* orthorhombic PbSbF$_{5}$ (Imm2): r²SCAN+rVV10 magnetic moment per atom 0.00 μ_B/atom
* monoclinic HgCaCl$_{4}$ (P2$_{1}$/c): r2SCAN meta-GGA magnetic moment per atom 0.00 μ_B/atom
* TlIBr (I-4m2): r²SCAN+rVV10 volume 39.8 Å^3/atom
* tetragonal SnInSeCl (P4/nmm): vdW-DF3-opt2 density 4.93 g/cc, signed distance to the hull of all other phases (positive above) 40 meV atom⁻¹
* tetragonal InTa$_{5}$Zr$_{2}$ (P4/mmm): GGA-PBEsol formation energy -0.07 eV per atom
* rhombohedral Sn$_{3}$PO$_{4}$F$_{3}$ (R3): r2SCAN meta-GGA formation energy -2.17 eV per atom
* YTe2 (P4/nmm): r2SCAN meta-GGA volume 29.4 Å^3/atom
* orthorhombic Ag$_{5}$AsS$_{4}$Cl$_{2}$ (Amm2): r²SCAN+rVV10 density 5.21 g/cc, signed distance to the hull of all other phases (positive above) -6 meV atom⁻¹, cohesive energy of the solid 3.15 eV per atom
* trigonal SnIn$_{3}$PSe$_{3}$ (P3m1): an independent-particle absorption spectrum (r²SCAN, shifted to HSE06's gap) E(α = 1 μm⁻¹) 0.97 eV, high-frequency dielectric constant ε$_{∞}$ in the independent-particle approximation 8.92, calculated optical absorption edge minus bandgap 0.09 eV
* triclinic Hg$_{2}$CaB$_{6}$O$_{12}$ (P$\bar{1}$): HSE06, of the electrons alone, at long wavelengths RI 1.662, double refraction 0.240
* C15 Pt$_{2}$Na: r2SCAN meta-GGA intrinsic resistivity at 300 K 11.1 micro-ohm cm
* LaWN3 (R3m): r2SCAN meta-GGA formation energy -1.20 eV per atom
* SrGa2P2 (R-3m): GGA-PBE magnetic moment per atom 0.00 μ_B/atom
* Sr3Al4Ge4 (Immm): r2SCAN meta-GGA α$_{sol}$ (flat surface) 46 %, plasmonic figure of merit −ε′/ε″ at 300 nm 0.38, reflectance R at λ = 300 nm 53 %, visible light transmittance of a film 10 nm thick 31 %, reflectance difference between polarizations at 300 nm 20 points
* tetragonal LiSbS$_{2}$ (P4/mmm): HSE06 hybrid DFT magnetic moment per atom 0.00 μ_B/atom
* orthorhombic BiAu$_{2}$Cs$_{4}$P (Amm2): r²SCAN+rVV10 magnetic moment per atom 0.00 μ_B/atom
* In3AlSe5S (P1): GW (G0W0 from r²SCAN) calculated energy band gap 2.32 eV
* rhombohedral CuPt$_{3}$As$_{8}$ (R$\bar{3}$): r²SCAN, for the best-conducting or the mean polarisation lowest plasmon energy for the electric field along the most conductive direction or averaged over directions 20.70 eV
* tetragonal CdCu$_{2}$Y$_{2}$ (P4/mbm): r2SCAN meta-GGA largest atomic magnetic moment 0.04 μ_B, magnetization 0.04 T, absolute value of the spin polarization at E$_{F}$ 6 %, energetic preference for ferromagnetism over the lowest-lying alternative ordering 1 meV per magnetic atom
* hexagonal PbZr$_{2}$C (P6$_{3}$/mmc): r²SCAN+rVV10 formation energy -0.82 eV per atom
* Ba2CdAs2 (Cmc21): r²SCAN+rVV10, averaged at 300 K mean hole effective mass m$_{h}$* 0.47 m_e
* LaBiOS2 (P21/m): rev-vdW-DF2 formation energy -1.87 eV per atom
* tetragonal Sn$_{2}$In$_{4}$CdCa (P4/mmm): r2SCAN meta-GGA α$_{sol}$ (flat surface) 16 %, plasmonic figure of merit −ε′/ε″ at 532 nm 1.74, reflectance R at λ = 532 nm 83 %, visible light transmittance of a film 10 nm thick 14 %, reflectance difference between polarizations at 532 nm 6 points
* Tl2O (P42/mnm): rev-vdW-DF2 calculated energy band gap 0.09 eV